DFT results

amorphous InGaO_x (In/Ga = 1/5), O atom (neighbours Ga at 1.80 Å (which has 4 O), Ga at 1.98 Å (5 O), In at 2.19 Å (4 O); 2.37 Å from the defect) at an O vacancy with one H 2.8 Å away (charge 0; as H on metal; the missing O was bonded to 1 In and 2 Ga; the metals nearest to the vacant site are Ga at 2.1 Å, In at 2.2 Å, Ga at 2.6 Å, In at 2.8 Å and Ga at 3.2 Å)
functional: r²SCAN
remark: not checked against measurements; a learned potential made the glass; this form is never the stable one in HSE06
isotropic ¹⁷O hyperfine coupling: -38.2 MHz
principal ¹⁷O hyperfine value (smallest in size): -26.0 MHz
principal ¹⁷O hyperfine value (middle in size): -26.2 MHz
principal ¹⁷O hyperfine value (largest in size): -62.5 MHz

amorphous Ga$_2$O$_3$ (a-Ga$_2$O$_3$), Ga atom (neighbours O at 1.84, 1.86, 1.87 and 1.87 Å; nearest metal Ga at 2.89 Å; 6.69 Å from the defect) at an O vacancy holding one H (charge 0; as H on metal; the missing O was bonded to 3 Ga; nearest metals Ga at 2.0 Å, Ga at 2.1 Å, Ga at 2.1 Å, Ga at 3.0 Å and Ga at 3.2 Å)
functional: LAK on r2SCAN geometries
remark: a learned potential made the glass; this form is never the stable one in HSE06
net s spin on the atom (in its PAW sphere): 0.003 electrons
net p spin on the atom (in its PAW sphere): 0.003 electrons
net d spin on the atom (in its PAW sphere): 0.001 electrons

Co-for-Si substitution at the Σ11 (113)[1$\bar{1}$0] symmetric tilt grain boundary in cubic fluorite-type NiSi$_2$, site of lowest segregation energy, one solute atom per 0.72 nm²
functional: r²SCAN
shortest Co-Si distance from the solute: 2.26 Å
shortest Co-Ni distance from the solute: 2.51 Å
Bader charge of the Co solute: 0.12 e
Hirshfeld magnetic moment of the Co solute: 1.31 μB
Voronoi volume of the Co solute: 14.0 Å³

otherwise H-terminated Si(110), band of the P-H stretch of PH2 bonded to Ge (2 modes per cell) at the reacting site after the step PH3(g) → PH2* + H* (at two bonded surface atoms (bare Ge and bare Ge)), cell area 1.3 nm²
functional: rev-vdW-DF2
remark: not checked against measurements; the product may have lower forms
infrared intensity (per cell, field normal to the surface): 0.3 km/mol

indium gallium zinc oxide (ZnInGaO$_4$) in R3m, Re on the In site (ReIn), orientationally averaged, ordered configuration, 1×10²⁰ cm⁻³ defects in the +1 charge state with 3 unpaired electrons each, without scattering by free carriers
functional: r2SCAN + T-matrix and Boltzmann transport
remark: this method missed its lab check on dopants that give free carriers; the defect's scattering is probably a little low; leaves out scattering by the defect's spin or reorientation; the real, disordered material conducts heat much less well
lattice thermal conductivity at 300 K (with only the defect's force-constant change): 22.6 W/(m K)

non-crystalline Na$_2$Si$_2$O$_5$, one H2 molecule, lowest-energy site in one cell, centered 2.83 Å from the nearest atom of the pristine glass, shortest contact H–O 2.53 Å
functional: rev-vdW-DF2 on r2SCAN+rVV10 geometries
remark: not checked against measurements; a learned potential made the glass
solution energy (from the free gas, negative if bound): -0.15 eV

reaction IrO(MeCp)* → Ir(MeCp)* + O* on Ir(111)
functional: harmonic transition-state theory on optB88-vdW//rev-vdW-DF2
remark: the same calculation in rev-vdW-DF2 missed its lab check on barriers; an adsorbate's ring lies on the surface, and has nearly left its metal
log10 of the forward rate constant in s⁻¹ (200 °C): 9.2
log10 of the forward rate constant in s⁻¹ (300 °C): 10.1
log10 of the forward rate constant in s⁻¹ (400 °C): 10.7

protonolysis reaction TiF$_4$(g) + HBr(g) → TiBrF$_3$(g) + HF(g)
functional: ωB97M-V//ωB97X-D3(BJ)
remark: this method missed its lab check on transition metals' reaction enthalpies
reaction enthalpy at 298 K: 33.6 kJ/mol
Gibbs energy of reaction at 100 °C and 1 bar: 30.4 kJ/mol
Gibbs energy of reaction at 200 °C and 1 bar: 29.5 kJ/mol
Gibbs energy of reaction at 300 °C and 1 bar: 28.6 kJ/mol
Gibbs energy of reaction at 400 °C and 1 bar: 27.8 kJ/mol

reaction HfF4* + Si* → HfF3* + SiF* on Si-terminated HfSi(210) (axes b < c < a)
functional: r2SCAN+rVV10//rev-vdW-DF2
remark: the same calculation in rev-vdW-DF2 missed its lab check; the saddle is only one stage's, and another may be higher; the barrier may be too low, as DFT didn't follow the whole path; DFT didn't follow the whole path
activation barrier from the separately adsorbed reactants: 1.36 eV

nickel monosilicide (NiSi) in Pnma, pair of off-center substitutional O atoms on Ni sites, MnP type structure, 96-site supercell, 2.50 Å apart, on lattice sites 2.65 Å apart, sharing no host neighbours, each O beside 3 Si
functional: RPBE on rescaled r2SCAN geometries
remark: not checked against measurements; may include binding to the vacancy beside O
binding energy (positive if they attract): 1.472 eV

the reaction Cu(hfac)(cod)* → Cu(cyclo[CCH2CH2CHCHCH2CH2CH])(hfac)* + H* on Al-terminated θ-CuAl2(001) precovered with 3.8 C2H5 per nm², 1.83 nm² cell, cod: 1,5-cyclooctadiene, hfac: hexafluoroacetylacetonate
functional: RPBE//rev-vdW-DF2
remark: the barrier may be too high, as the path starts above the reactants' lowest state; the surface itself rearranges; the layer rearranges into a higher form than its reference, and a lower one may exist
energy of the transition state relative to the gas-phase reactant: 3.20 eV

gaseous MgCp(OtBu), name: (tert-butoxo)(cyclopentadienyl)magnesium
functional: ωB97X-D3(BJ)
zero-point energy: 5.729 eV

extra O atom at an interstitial site near the amorphous HfO$_2$/amorphous In$_2$O$_3$ interface, interface 2, 2.9 Å into a-In$_2$O$_3$, charge +1: bonded to 1 Hf + 2 In, charge -2: bonded to 4 In
functional: HSE
remark: one site in one model; the defect moves or rebonds away from this site; not converged with the cell's size; its depth differs with its charge; this method missed its lab check
effective correlation energy U (charge -1): -1.37 eV

β-phase Si$_3$N$_4$(0001) at coverages of 6.0 NH$_2$ nm⁻² and 6.0 NH nm⁻², reaction N-Si(SiCl3)Cl2* + NH2 → N-Si(SiCl3)Cl(NH2)* + Cl (ligand's substitution by a radical; following N-H* + Si2Cl6 → N-Si(SiCl3)Cl2* + HCl; the grafted Si is bonded to one NH of the surface; SiCl3 = trichlorosilyl), 1.50 nm² supercell
functional: HSE06-D3(BJ)//r2SCAN+rVV10 with a ωB97M-V cluster correction
remark: not checked against measurements; a barrierless path may exist
activation barrier (from the start of the path): 0.47 eV
transition-state energy (relative to the separated reactants): 0.25 eV

a shorted capacitor of wurtzite Al0.86B0.14N (0001) between Al(111) electrodes, 8 cation planes thick, ordered alloy with zigzag chains of the rarer cation, fcc Al strained to fit the film, abrupt single-domain model
functional: TASK on r2SCAN+rVV10 geometries
remark: not checked against measurements; the electrode is strained by up to 5.2%; an electrode reconstructed
out-of-plane electric field in the film (negative if it opposes the polarization): 0.4 MV/cm

LaF$_3$(0001), ligand transfer F* + AlH(CH3)2 → H* + AlF(CH3)2, which hands H to a top La atom (originally bonded to 9 F), 1.33 nm² surface cell
functional: r2SCAN+rVV10
remark: other bonds change too
length of the new H-La bond in the product: 2.40 Å